Computed values

Calculations on an O atom (bonded to 1 In and 3 Ga at 1.91 to 2.55 Å) in amorphous InGaO_x (In/Ga = 1/5) (undefected host, quenched structure no. 5) with r²SCAN (remark: such values missed their lab check; a learned potential made the glass) yield a quadrupole coupling C_Q of ¹⁷O of 2.49 MHz and a field-gradient asymmetry η of 0.35.